Calculated properties

Sc5Pd2Bi (space group I4/mcm) | DFT (r2SCAN) | imaginary dielectric function ε2 (interband only) at 0.5 eV: 84 | imaginary dielectric function ε2 (interband only) at 0.75 eV: 49 | imaginary dielectric function ε2 (interband only) at 1 eV: 37 | imaginary dielectric function ε2 (interband only) at 1.25 eV: 25 | imaginary dielectric function ε2 (interband only) at 1.5 eV: 20 | imaginary dielectric function ε2 (interband only) at 2 eV: 11
Fr2TlAs (space group Amm2, No. 38) | r2SCAN shifted to the HSE06 gap+SOC | long-wavelength refractive index: 3.30 | electronic contribution to the dielectric constant: 10.9 | refractive index at a wavelength of 589 nm: 2.76 | double refraction at long wavelengths: 0.870 | Δn(589 nm): 0.625 | photon energy hν at the 1 per micron onset of direct absorption: 0.44 eV
MoNi3Pt3 (space group P63/m, No. 176) | DFT (r2SCAN) | partial DOS of Mo 4d states at EF per eV and Mo atom: 0.86 | partial DOS of Ni 3d states at EF per eV and Ni atom: 0.66 | partial DOS of Pt 5d states at EF per eV and Pt atom: 0.54
CsCuScCl5 (space group C2/c) | r2SCAN+rVV10 | energy offset between the first and second valence bands: 0.00 eV
VO2Te (space group C2/m, No. 12) | r2SCAN+U | V 3d electron count per atom (filled states): 3.2 | vanadium 3d band centre (filled states only, Fermi level at zero): -2.44 eV | O 2p electron count per atom (filled states): 5.0 | oxygen 2p band centre (filled states only, Fermi level at zero): -5.21 eV | Te 5s electron count per atom (filled states): 1.8 | tellurium 5s band centre (filled states only, Fermi level at zero): -11.30 eV
Sc2B3C (space group Pmm2, No. 25) | DFT (r2SCAN) | shear modulus G: 220 GPa | elastic modulus: 491 GPa | Poisson's ratio ν: 0.12 | ρ_calc: 3.94 g cm⁻³ | bulk modulus under hydrostatic loading: 213 GPa | universal anisotropy: 0.15
C32H36N2 (space group P-1, No. 2) | r2SCAN+rVV10 | pressure coefficient of the band gap dE_g/dP: -68.8 meV/GPa | theoretical band gap volume deformation potential: 0.74 eV | theoretical V(∂Eg^dir/∂V): 0.02 eV | bulk modulus under hydrostatic loading: 10.8 GPa
La5Ga5Al2 (space group C2/m, No. 12) | DFT (r2SCAN) | free-carrier plasma energy without interband screening: 2.86 eV | lowest bare plasma energy over all polarisations: 2.29 eV | lowest plasmon energy ħω_pl: 12.62 eV | −ε′/ε″ (633 nm): 0.07 | solar-weighted absorptance of an optically thick sample: 43 % | T_vis of a 10 nm film: 25 %
Y5CuBi3 (space group P-62m, No. 189) | r2SCAN+rVV10 | D(EF) with spin-orbit interaction: 0.70 per eV per atom
NaLi5Sn4 (space group R3m, No. 160) | DFT (r2SCAN) | partial DOS of Sn 5s states at EF per eV and Sn atom: 0.066 | partial DOS of Sn 5p states at EF per eV and Sn atom: 0.43
CaLaFeSbO6 (space group P1) | r2SCAN+U | bulk modulus K: 147 GPa
Ca3EuPt2Si6 (space group P6/mmm, No. 191) | DFT (r2SCAN) | D(EF) with spin-orbit interaction: 0.28 per eV per atom
Rb2KV2F7 (space group I4/mmm) | r2SCAN+U | magnitude of e²qQ/h at the K site: 0.254 MHz | highest pure quadrupole resonance frequency of potassium: 0.127 MHz | Vzz(V): -0.79 ×10²¹ V/m² | ηQ(V): 0.00 | magnitude of e²qQ/h at the V site: 0.996 MHz | highest pure quadrupole resonance frequency of vanadium: 0.213 MHz
TlPbUCl6 (space group P-31c, No. 163) | r2SCAN+U | average volume per atom: 35.3 Å³/atom
Cs7Au5O2 (space group Immm, No. 71) | DFT (r2SCAN) | energy offset between the first and second valence bands: 0.13 eV
bcc antimony | r2SCAN+rVV10 | mean Bader charge on antimony atoms: 0.00 e